Calculated properties

rhombohedral SrCa₃Al₂Ge₂O₁₂ (#160); r²SCAN+rVV10, from the Fermi surface; average unscreened plasma frequency: 2.36 eV